DFT results

hexagonal zinc monoxide [P6₃mc], wurtzite phase, sheared on the (0001) plane in the [1-100] direction under 8 GPa constant confining pressure, remaining stresses relaxed, stress and strain measured from the hydrostatically compressed state | DFT-r2SCAN | enthalpy of deformation (21% strain in shear): 45.1 meV per atom | enthalpy of deformation (24.5% strain in shear): 59.3 meV per atom | enthalpy of deformation (28% strain in shear): 74.2 meV per atom | enthalpy of deformation (31.5% strain in shear): 89.4 meV per atom | enthalpy of deformation (33.2% strain in shear): 96.8 meV per atom | enthalpy of deformation (35% strain in shear): 103.9 meV per atom
cubic nickel monoaluminide [Pm-3m], tensile axis [100], superimposed isotropic tension held at 2 GPa, remaining stresses relaxed, with the hydrostatically expanded crystal as the stress and strain reference | DFT-r2SCAN (remark: past the first instability in r2SCAN) | enthalpy change ΔH at a tensile strain of 40%: 331.1 meV per atom | enthalpy change ΔH at a tensile strain of 42.5%: 379.8 meV per atom | enthalpy change ΔH at a tensile strain of 45%: 431.9 meV per atom | enthalpy change ΔH at a tensile strain of 47.5%: 486.7 meV per atom | enthalpy change ΔH at a tensile strain of 50%: 543.9 meV per atom | enthalpy change ΔH at a tensile strain of 52.5%: 602.9 meV per atom
cubic boron monoarsenide [F-43m], tensile axis [100], superimposed isotropic tension held at 2 GPa, remaining stresses relaxed, with the hydrostatically expanded crystal as the stress and strain reference | DFT-r2SCAN | enthalpy change ΔH at a tensile strain of 15%: 232.8 meV per atom | enthalpy change ΔH at a tensile strain of 17.5%: 310.6 meV per atom | enthalpy change ΔH at a tensile strain of 20%: 396.8 meV per atom | enthalpy change ΔH at a tensile strain of 22.5%: 490.3 meV per atom | enthalpy change ΔH at a tensile strain of 25%: 589.3 meV per atom | enthalpy change ΔH at a tensile strain of 27.5%: 692.2 meV per atom